Computed values

- LaSH [P-6m2]: HSE06+BSE BSE refractive index at 589 nm 2.822
- Sc$_{2}$InAl$_{3}$N$_{6}$ [Pm]: G0W0+BSE BSE refractive index at 589 nm 2.652
- cesium metatantalate [Cmmm]: HSE06+BSE BSE refractive index at 589 nm 2.360
- dimagnesium silicate [Cmc2$_{1}$], -1.2% equibiaxial strain in (001): HSE06+BSE BSE refractive index at 589 nm 1.789; vs experimental value: unstrained Mg2SiO4 (olivine): refractive index = 1.651 (at 589 nm, mean index)
- GeSi$_{5}$C$_{6}$ [P31m], at the lattice parameters of SnSi$_{5}$C$_{6}$: G0W0+BSE BSE refractive index at 589 nm 2.714
- YCd$_{2}$SbO$_{6}$ [R3], under +0.75% shear between [0001] and [11-20]: HSE06+BSE BSE refractive index at 589 nm 2.083
- Sr$_{2}$OBr$_{2}$ [Ibam]: HSE06+BSE BSE refractive index at 589 nm 1.946
- LuHAt2 [P63/mmc]: HSE06+BSE BSE refractive index at 589 nm 2.763